Calculated properties

When the Si<sub>Ga</sub>–H<sub>i</sub> center in zinc-blende gallium(III) arsenide (space group F-43m) (charge +1, spin 1/2, about C3v symmetry, nucleus: As with 4 Ga at 2.43 to 2.46 Å, 3.66 Å from the atom with the most spin, mean of 3 alike) is calculated with r²SCAN on HSE06 geometries (remark: this charge is never the stable one; the isotropic part lacks core polarization; in a test radical the isotropic part was over 25% off the all-electron value), the isotropic part of the ⁷⁵As hyperfine interaction is 45.9 MHz and the ⁷⁵As anisotropic hyperfine constant b (A∥ = a + 2b) is 6.45 MHz.